When cubic spinel ZnGa₂O₄ is calculated with vdW-DF3-opt1, the orientationally averaged effective hole mass (harmonic average) is 1.652 mₑ. When CaIn₂O₄ [Fd-3m, cubic] is calculated with r²SCAN+D3(BJ) (remark: doubtful), the orientationally averaged effective hole mass (harmonic average) is 1.811 mₑ. When MnC₁₈N₅H₁₆O₄ [P-1, triclinic] (under uniaxial strain of +1.5% in the [001] direction) is calculated with HSE (remark: doubtful), the orientationally averaged effective hole mass (harmonic average) is 1.842 mₑ. When C₅₄H₅₈Si₂ [P-1, triclinic] is calculated with HSE06+D3(BJ) (remark: doubtful), the orientationally averaged effective hole mass (harmonic average) is 1.564 mₑ. When CsLuCl₂Br₂ [R3m, rhombohedral] (at 0.5 GPa) is calculated with rev-vdW-DF2 (remark: doubtful), the orientationally averaged effective hole mass (harmonic average) is 2.113 mₑ. We ran r²SCAN on Sc₂O₃ [Pbcn, orthorhombic] (remark: doubtful) and found that its orientationally averaged effective hole mass (harmonic average) is 1.389 mₑ. When Pb₃Ge₅Se₂Te₆ [Cm, monoclinic] is calculated with LAK (remark: doubtful), the orientationally averaged effective hole mass (harmonic average) is 0.288 mₑ. When CO₂ [Pbcn, orthorhombic] (at 2 GPa) is calculated with DFT-LDA (remark: doubtful), the orientationally averaged effective hole mass (harmonic average) is 2.643 mₑ. We ran GGA-PBEsol on InGaS₃ [P6₁, hexagonal] (ε_biax = -2% in the (0001) plane) (remark: doubtful: two programs disagree under PBEsol) and found that its orientationally averaged effective hole mass (harmonic average) is 5.345 mₑ. When LiZrIrSn [F-43m, cubic] is calculated with GGA-PBEsol, the orientationally averaged effective hole mass (harmonic average) is 0.657 mₑ, the arithmetic mean of the Voigt and Reuss shear moduli is 78.88 GPa, the Young's modulus (Voigt–Reuss–Hill average) is 201.8 GPa, the elastic stiffness c11 is 220.8 GPa and the elastic stiffness c12 is 118.1 GPa. When Hf₂ZrNi₄As₄ [I-42m, tetragonal] (cell parameters taken from Hf₂ZrNi₄Sb₄) is calculated with GGA-PBEsol, the orientationally averaged effective hole mass (harmonic average) is 0.424 mₑ. When BaBiSe₂F [P4/nmm, tetragonal] is calculated with AM05 (remark: doubtful), the orientationally averaged effective hole mass (harmonic average) is 1.721 mₑ. We ran r²SCAN on CdPb₃Zn₄Se₈ [P3m1, trigonal] and found that its orientationally averaged effective hole mass (harmonic average) is 0.453 mₑ. We ran GGA-PBEsol on a sheet of ScAlCl6 (remark: doubtful) and found that its orientationally averaged effective hole mass (harmonic average) is 0.924 mₑ. When MgIn2Se2Te2 [C2] (-3.6% biaxial strain in the (001) plane) is calculated with DFT-LDA, the orientationally averaged effective hole mass (harmonic average) is 0.200 mₑ. We ran r²SCAN on BSiPN₄ [R3, rhombohedral] and found that its orientationally averaged effective hole mass (harmonic average) is 1.162 mₑ. When CdCN2 [P63/mmc] is calculated with GGA-PBEsol (remark: doubtful), the orientationally averaged effective hole mass (harmonic average) is 1.162 mₑ. We ran DFT-LDA on C₆F₄S₄ [P2₁/c, monoclinic] and found that its orientationally averaged effective hole mass (harmonic average) is 2.014 mₑ. We ran r²SCAN+D3(BJ) on C₃H₃BrN₂S₃ [P2₁/m, monoclinic] (ε_biax = -1% in the (001) plane) and found that its orientationally averaged effective hole mass (harmonic average) is 2.494 mₑ. We ran rev-vdW-DF2 on LaFBr₂ [R3m, rhombohedral] and found that its orientationally averaged effective hole mass (harmonic average) is 0.886 mₑ. We ran r²SCAN+D3(BJ) on C₂Cl₃N [Cmc2₁, orthorhombic] (at 3 GPa) and found that its orientationally averaged effective hole mass (harmonic average) is 1.732 mₑ. When RbCaSbBr₆ [P312, trigonal] is calculated with DFT-LDA (remark: doubtful: it relaxed to a cell whose proportions differ from the given one's by over 8%), the orientationally averaged effective hole mass (harmonic average) is 2.307 mₑ. We ran r²SCAN+D3(BJ) on SeO₃ [P-42₁c, tetragonal] (at 4 GPa) (remark: doubtful) and found that its orientationally averaged effective hole mass (harmonic average) is 6.048 mₑ. When MgLa₂ZrO₆ [R-3, rhombohedral] (ε_biax = +1.5% in the (0001) plane) is calculated with r²SCAN+rVV10, the orientationally averaged effective hole mass (harmonic average) is 1.126 mₑ, the E(ε) − E(0) is 6.128 meV atom⁻¹ and the average in-plane stress (tensile positive) is 5.200 GPa. We ran TM on LiYPo2 [R-3m] and found that its orientationally averaged effective hole mass (harmonic average) is 0.266 mₑ. We ran BLYP on Mg₄Zn₃O₇ [R3m, rhombohedral] and found that its orientationally averaged effective hole mass (harmonic average) is 1.290 mₑ and its energy measured from that of the R-3m ordering with an unlike-pair fraction of 14% is -2.593 meV atom⁻¹. We ran GGA-PBEsol on AgSeO₃ [P2₁/m, monoclinic] (cell parameters taken from AgTeO₃) (remark: doubtful) and found that its orientationally averaged effective hole mass (harmonic average) is 3.190 mₑ. We ran GGA-PBEsol on La₃CuZrS₇ [P6₃, hexagonal] (ε_biax = -1.2% in the (10-10) plane) and found that its orientationally averaged effective hole mass (harmonic average) is 1.133 mₑ, its E(ε) − E(0) is 1.606 meV atom⁻¹ and its average in-plane stress (tensile positive) is -0.953 GPa. When Zn7S3Te4 [R3m] is calculated with GGA-PBEsol (remark: doubtful: the gap is so narrow that the bands may be inverted), the orientationally averaged effective hole mass (harmonic average) is 0.215 mₑ. We ran rVV10 on C₆H₈Cl₄Hg₂N₂ [P-1, triclinic] and found that its orientationally averaged effective hole mass (harmonic average) is 1.341 mₑ, its arithmetic mean of the Voigt and Reuss shear moduli is 5.70 GPa, its Young's modulus (Voigt–Reuss–Hill average) is 15.19 GPa and its ν_H is 0.331. When HfO₂ [Pa-3, cubic] is calculated with M06-SX (remark: doubtful), the orientationally averaged effective hole mass (harmonic average) is 1.120 mₑ. We ran r²SCAN+D3(BJ) on Ge₂H₆O₂Se [Cmcm, orthorhombic] (cell parameters taken from Ge₂H₆O₂S) (remark: doubtful) and found that its orientationally averaged effective hole mass (harmonic average) is 1.208 mₑ.